antimonselite (antimony selenide), Ca substituting for Sb, Wyckoff position 4c, coordinated by 6 Se at an average distance of 2.95 Å / r2SCAN+rVV10 / dNN(Ca–Se) at q = +1 2.91 Å / off-center distance of the Ca dopant, charge state +1 0.66 Å / dNN(Ca–Se) at q = -1 2.92 Å / off-center distance of the Ca dopant, charge state -1 0.31 Å